MnFeNi (Cm, no. 8) | DFT (PBE) | minimum first-shell distance around Fe 2.430 Å | longest center-to-vertex distance in the Fe coordination polyhedron 2.536 Å
Fe$_{3}$Ni$_{3}$C$_{2}$ (C2, no. 5) | DFT (PBEsol) | minimum first-shell distance around Fe 1.876 Å | longest center-to-vertex distance in the Fe coordination polyhedron 1.885 Å
BiRuFe$_{2}$O$_{6}$ (R3, no. 146), +3% biaxial strain in the (0001) plane, other dimensions held | DFT (PBEsol) (remark: doubtful) | minimum first-shell distance around Fe 1.962 Å
MnFeGa$_{2}$F$_{10}$ (C2/m, no. 12) | DFT (PBE) | minimum first-shell distance around Fe 1.919 Å | longest center-to-vertex distance in the Fe coordination polyhedron 1.919 Å
MnFePt2Ni4 (C2/m) | DFT (PBE) | minimum first-shell distance around Fe 2.607 Å | longest center-to-vertex distance in the Fe coordination polyhedron 2.658 Å
CrFeCl4 (Cm) | rev-vdW-DF2 | minimum first-shell distance around Fe 2.454 Å | longest center-to-vertex distance in the Fe coordination polyhedron 2.500 Å
FeOsBi$_{2}$I$_{2}$ (P2/m, no. 10) | DFT (PBEsol) | minimum first-shell distance around Fe 2.537 Å | longest center-to-vertex distance in the Fe coordination polyhedron 2.675 Å
FeCo$_{4}$ (C2/m, no. 12) | DFT (PBEsol) | minimum first-shell distance around Fe 2.442 Å | longest center-to-vertex distance in the Fe coordination polyhedron 2.490 Å
NiFe (P4/nmm, no. 129), -1% biaxial strain in the (110) plane | DFT (PBE) (remark: doubtful) | minimum first-shell distance around Fe 2.488 Å